{"formula": "tetragonal Nb2SnBaO6", "sg": "P4/mmm, tetragonal", "case": "-3% biaxial strain in the (001) plane", "xc": "LAK", "density of states within about 0.2 eV of the Fermi energy [states/eV per atom]": 0.290}
{"formula": "rhombohedral ordered Cs0.5K0.5F", "sg": "R-3m, rhombohedral", "case": "at 2 GPa", "xc": "GGA-PBEsol", "second-order elastic constant C33 [GPa]": 52.66, "second-order elastic constant C44 [GPa]": 23.60, "VRH Poisson's ratio": 0.318, "isotropic aggregate VP [km s⁻¹]": 3.795, "polycrystalline shear wave velocity [km s⁻¹]": 1.960, "ΘD (elastic) [K]": 236.5}
{"formula": "NbTaAg2", "sg": "Imm2", "case": "at 3 GPa", "xc": "GGA-PBEsol", "density of states within about 0.2 eV of the Fermi energy [states/eV per atom]": 0.632, "average electron speed at the Fermi level [10⁵ m/s]": 4.234}
{"formula": "cubic ordered Mg2Ge0.5Si0.5O4", "sg": "F-43m, cubic", "xc": "r²SCAN", "volume [A^3/atom]": 9.7}
{"formula": "trigonal MoZrN2", "sg": "P-3m1, trigonal", "case": "+2% uniaxial strain along [1-100]", "xc": "MACE-MPA-0 (machine-learned potential)", "elastic strain energy [meV per atom]": 3.322, "uniaxial normal stress (compression negative) [GPa]": 4.561}
{"formula": "rhombohedral GaScSe2Te", "sg": "R3m, rhombohedral", "xc": "LDA", "total density of states (TDOS) at EF [states/eV per atom]": 0.374}
{"formula": "InGaN2", "sg": "Cm", "case": "+1.8% shear strain between [100] and [010]", "xc": "GFN1-xTB (tight binding)", "elastic strain energy [meV per atom]": 0.506, "tangential stress [GPa]": 0.601}
{"formula": "Sc2Ti2O7", "sg": "C2/m", "case": "-0.75% uniaxial strain along [100]", "xc": "MACE-MPA-0 (machine-learned potential)", "volume [A^3/atom]": 13.5}